Task: estimate the DFT-HSE06 result for PtSi29N40 (P1).
Answer: calculated band gap Eg 1.74 eV

Q: What does r²SCAN+rVV10 give for chalcopyrite BeSiAs2?
A: The average volume per atom is 18.8 Å^3/atom.